Q: What does CCSD(T)//ωB97X-D3(BJ) give for gaseous BCl2(NHtBu) (name: (tert-butylamino)dichloroborane) (remark: not checked against measurements; the ion is at best metastable; a dipole-bound anion wouldn't show in this basis)?
A: The adiabatic electron affinity EA_ad is -0.59 eV.

Task: estimate the RPBE on r2SCAN geometries result for the As knock-on in aluminium arsenide (space group F4̄3m) (bonded to 4 Al, 144-atom cell at 0 K, kicked along [0.32 -0.48 1], 26° from pointing at a bonded neighbour, on a line that passes 1.1 Å from the Al atom 2.2 Å ahead, one trajectory after a recoil of 18.8 eV) (remark: not checked against measurements).
Answer: excess potential energy ΔE_pot over the pristine lattice at the trajectory's highest-energy snapshot 13.83 eV

Q: What does LAK on r2SCAN geometries give for an O atom (bonded to 2 Ga and 1 Zn; 2.60 Å from the defect) at an O vacancy holding two H (charge 0; as two H on metals; the missing O was bonded to 2 In and 2 Zn; nearest metals In at 2.2 Å, In at 2.2 Å, Zn at 2.4 Å, Zn at 3.1 Å and Zn at 3.1 Å) in amorphous mixed oxide of indium, gallium and zinc in the atomic proportions 2:1:3 (remark: such values missed their lab check; a learned potential made the glass)?
A: The nuclear quadrupole coupling constant C_Q of ¹⁷O is 5.66 MHz.

Q: What does HSE06 on r2SCAN geometries give for an O atom (bonded to 1 In and 2 Ga; to 2 In and 2 Ga without the defect; 2.32 Å from the defect) at an O vacancy holding two H (charge 0; as two H on metals; the missing O was bonded to 2 In, 1 Ga and 1 Zn; nearest metals Zn at 1.7 Å, Ga at 2.0 Å, In at 2.8 Å, In at 2.8 Å and In at 3.2 Å) in amorphous mixed oxide of indium, gallium and zinc in the atomic proportions 3:2:1 (remark: such values missed their lab check; a learned potential made the glass; includes a lasting rearrangement of the glass)?
A: The nuclear quadrupole coupling constant C_Q of ¹⁷O is 4.11 MHz.

Q: What does BEEF-vdW on rev-vdW-DF2 geometries give for an ordered monolayer of the sulfonic acid C4H10O3S (R-SO3H → RSO3* + H*, R = butyl, H* on a surface anion) on uncoated AlN(101̄0) substrate (4.32 molecules per nm², 2 per cell) (remark: not checked against measurements)?
A: The monolayer formation energy per molecule from the uncoated substrate and the vapor (negative values favorable) is -4.31 eV.

Q: What does r2SCAN+rVV10 give for the etch step (*N)2(*NH)Sn(NH2) + HCl(g) → (*N)2(*NH)SnCl + NH3(g) (HCl replacing NH2; Sn in place of the reacting Si atom) on NH₂/NH-terminated β-Si₃N₄(0001) (6.0 NH₂/nm², 6.0 NH/nm²) (1.50 nm² cell) (remark: the saddle covers only a later part of the step)?
A: The zero-point correction to the activation barrier (from the start of the path) is -0.05 eV and the zero-point energy difference, transition state minus isolated reactants is 0.17 eV.

Q: What does rev-vdW-DF2 give for the SiCl₄* → SiCl₃* + Cl* step on Ni/Si-terminated NiSi(111) carrying 1.9 preadsorbed N,N'-dimethylacetamidinate (Me-amd) ligands per nm² (1.54 nm² cell, Me-amd: N,N'-dimethylacetamidinate) (remark: the search may have missed a lower arrangement of the layer; the saddle is mainly another motion than the bond's breaking)?
A: The TS Cl···Si distance (bond cleavage) is 2.08 Å, the TS imaginary mode frequency with a frozen slab (absolute value) is 95 cm-1, the net charge on the adsorbate at the saddle point (Bader partitioning) is -0.34 e and the ZPE difference between transition state and initial state is -0.03 eV.

Q: What does optB88-vdW//rev-vdW-DF2 give for HCOOH* → CHOH* + O* on Ru(0001) precovered with 1.3 hfac nm⁻² (1.59 nm² cell, hfac: hexafluoroacetylacetonate) (remark: the same calculation in rev-vdW-DF2 missed its lab check on clean surfaces' barriers)?
A: The activation barrier for the back reaction starting from separately adsorbed products is 1.42 eV.

Task: estimate the DFT-PBEsol result for carborundum (space group P6₃mc) (6H polytype, in tension along [0001], other stresses relaxed) (remark: the same calculation in r2SCAN missed its lab check).
Answer: ideal tensile strength (ITS, first local maximum in true stress) 48.2 GPa

Q: What does r2SCAN molecular dynamics give for one impact of a neutral 75 eV Ar atom on fluorinated m-HfO₂(1̄11) slab with F coverage of 18.3 nm⁻² (incident along the normal, on a line that passes 1.14 Å from F 1.0 Å above the top and 1.30 Å from Hf 0.5 Å below the top, slab at 0 K, depths below the host's highest atom, negative above it) (remark: one trajectory, not a mean)?
A: The distance of the incident particle from the nearest target atom 22.3 fs into the simulation is 1.73 Å, the distance of the incident particle from the nearest target atom 23.3 fs into the simulation is 1.73 Å, the distance of the incident particle from the nearest target atom 102.3 fs into the simulation is 2.11 Å, the distance of the incident particle from the nearest target atom 356.9 fs into the simulation is 2.52 Å, the distance of the incident particle from the nearest target atom 578.7 fs into the simulation is 2.51 Å and the distance of the incident particle from the nearest target atom 806.3 fs into the simulation is 3.32 Å.

Task: estimate the optB88-vdW//rev-vdW-DF2 result for Si₂H₆* → SiH₃SiH₂* + H* on Ir(111) with 2.5 nm⁻² of preadsorbed N,N'-dimethylacetamidinate (1.61 nm² cell, Me-amd: N,N'-dimethylacetamidinate) (remark: the same calculation in rev-vdW-DF2 missed its lab check on clean surfaces' barriers; a bond is so stretched that an adsorbate may be little more than its pieces; the saddle is mainly another motion than the bond's breaking; further bonds break past the saddle).
Answer: activation barrier for the back reaction starting from separately adsorbed products 2.24 eV

Task: estimate the r2SCAN+rVV10 result for the etch step (*O)Si(OH)3 + H2O(g) → *OH + Si(OH)4(g) (H2O breaking the last Si-O back bond, with a neighbouring group of the surface as the proton's relay; once the site has reacted with 2 H2O) on amorphous SiO2 with 1.4 free OH per nm² (at the Si that starts bonded to O at 1.62, O at 1.63, O at 1.63 and O at 1.64 Å, whose 1.64 Å bond breaks, 1.45 nm² cell) (remark: one patch of a glass that a learned potential made; one site of one small amorphous model; the surface is metastable, as it has a lower form).
Answer: outward surface dipole change per cell from before to after the step, with any gas-phase product removed 0.10 e Å

Q: What does DFT (r2SCAN) give for one additional B atom incorporated in an amorphous Ru₅₀Ta₅₀ matrix (in one cell, at the highest saddle of the easiest endless path, with nearby atoms Ru 2.02, Ru 2.09, Ta 2.24, Ta 2.26, Ta 2.28, Ta 2.74, Ta 2.84 Å away) (remark: a learned potential made the glass; no mode is imaginary here, as the unstable one also moves the host)?
A: The boron vibrational wavenumber in the fixed host (lowest of three modes) is 281 cm-1, the second-highest of the three vibrational frequencies of B in the frozen host is 616 cm-1 and the wavenumber of the highest of three localised boron modes in a rigid host is 719 cm-1.

Q: What does DD-PBE0 on HSE06 geometries give for the (F_O + B_Mg) complex in B1 magnesium monoxide (charge +1, spin 1/2, about Cs symmetry, nucleus: O with 5 Mg at 1.97 to 2.06 Å, 2.77 Å from the atom with the most spin, mean of 2 alike)?
A: The isotropic ¹⁷O hyperfine constant A_iso is -41.2 MHz, the A_dip(¹⁷O) (A∥ = A_iso + 2A_dip) is -5.03 MHz, the nuclear quadrupole coupling constant of ¹⁷O is 1.49 MHz and the ∫(ρ↑ − ρ↓) dV over the atom's Voronoi cell is 0.043 electrons.

Q: What does r2SCAN ΔSCF on r2SCAN+rVV10 geometries give for a Ga atom (bonded to 3 C, and to 3 Co of the surface) of intact adsorbed GaEt3 on clean (0001) surface of cobalt (coverage 1.19 per nm²) (remark: its lab check passed, but had no case like this; its calibration, in a metal, may not carry over; at best metastable, as a reacted form is lower)?
A: The BE(Ga 2p3/2) relative to the Fermi edge with single-line experimental calibration is 1115.63 eV.

Q: What does r2SCAN+rVV10 give for an m-ZrO₂ (001) slab in vacuum (P21/c, 6 cation layers) (2×1 cell, bare, doped with 1 La for Zr and 1 interstitial H per 54 Å² cell, dopants in the second cation layer) (remark: not checked against measurements)?
A: The dopant solution energy (H₂O and hexagonal La₂O₃ consumed, monoclinic ZrO₂ formed) is -0.760 eV per La and the change in E_vac(dopant side) − E_vac(far side) due to doping is -0.31 eV.

Task: estimate the DFT (r2SCAN) result for wurtzite AlN with Ga on 16.7% of the cation sites and Y on 16.7% of the cation sites (stress-free, one quasi-random Al32Ga8Y8N48 cell, lowest unconstrained path found for polarization reversal in 48 formula units) (remark: not checked against measurements).
Answer: switching barrier Eb 66.2 meV per formula unit

Task: estimate the r2SCAN+rVV10 result for the ligand transfer F* + AlCl(CH3)2 → CH3* + AlFCl(CH3), which hands CH3 to a top Ga atom (originally bonded to 5 F) on GaF3(01-12) at its fivefold site (2.01 nm² cell) (remark: not checked against measurements).
Answer: energy of the most strongly bound state found relative to the separated reactants -3.23 eV and ΔE_rxn from the most strongly bound state found to the separated products 2.84 eV

Q: What does DFT (r2SCAN) give for an additional iridium atom in the amorphous La₂O₃ matrix (Fermi level at mid-gap) (remark: not checked against measurements; a learned potential made the glass)?
A: The equilibrium charge state is 1 e.

Q: What does hybrid DFT (HSE06) give for the (B_Si + Au_Si) complex in diamond cubic elemental silicon (space group Fd3̄m) (in its lowest form at each charge) (remark: the spin is unsure; the pair may not be bound)?
A: The ε(0/-) − Ev is 0.62 eV, the pressure coefficient of the (0/-1) transition level relative to the valence band maximum is 14 meV/GPa and the linear pressure coefficient of E_CBM − ε(0/-1) is -32 meV/GPa.

Q: What does PBEsol ΔSCF on r2SCAN+rVV10 geometries give for a surface Pd atom (bonded to 9 Pd, and to F of the adsorbate; level with the adsorbate-free surface's top heavy atom; one of 6 alike) beside reacted XeF2 (split into Xe (on Pd) and 2 × F (on Pd)) on clean (111) surface of palladium (coverage 0.95 per nm²) (remark: its lab check passed, but had no case like this; other products may be lower)?
A: The BE(Pd 3d5/2) relative to the Fermi edge with single-line experimental calibration is 334.80 eV and the Pd 3d5/2 BE shift from the substrate signal is -0.29 eV.

Q: What does r2SCAN with a full core hole give for an O atom (neighbours Ga at 1.86 Å (which has 4 O), Zn at 1.92 Å (3 O), In at 2.21 Å (5 O)) in InGaZnO₄ (amorphous, low density, 4.75 g/cm³) (defect-free, quenched sample 8, 1 eV broadening, energy scale calibrated to ZnO's measured peak) (remark: not checked against measurements; a learned potential made the glass)?
A: The O K-edge absorption cross section at the 1st of 4 peaks is 1.27 Mb, the O K-edge absorption cross section at the 2nd of 4 peaks is 0.66 Mb, the O K-edge NEXAFS cross section at the 3rd of 4 maxima is 0.45 Mb and the absolute height of the 4th of 4 oxygen K-edge XAS peaks is 0.45 Mb.

Task: estimate the PBEsol on rescaled r2SCAN geometries result for a substrate-free layer, 0.45 nm thick, parallel to the (100) plane of AlOs (space group Pm3̄m) (3 atomic layers, both faces Al-terminated, 300 K, current along [010]) (remark: not checked against measurements; the relaxation wasn't fully converged).
Answer: ballistic conductance per unit width for a Fermi level shift of -0.2 eV 3.90 G₀/nm, ballistic conductance per unit width for a Fermi level shift of -0.1 eV 4.00 G₀/nm, ballistic conductance per unit width for a Fermi level shift of +0.1 eV 3.66 G₀/nm and ballistic conductance per unit width for a Fermi level shift of +0.2 eV 4.43 G₀/nm

Q: What does DD-RSH-CAM give for the Hᵢ defect in ZnMgSe₂ (space group P4̄m2) (an ordered alloy)?
A: The distance between H and its nearest neighbor Se in the +1 charge state is 1.47 Å and the distance between H and its nearest neighbor Zn in the -1 charge state is 1.77 Å.